We ran revTPSS on Sn₂Ge₃Se₅ (Immm) (remark: doubtful: it includes the strain energy of another functional's geometry) and found that its E_f is -0.33 eV/atom.
We ran DFT (PBEsol) on TlScSe₂ (R-3m) and found that its E_f is -1.24 eV/atom.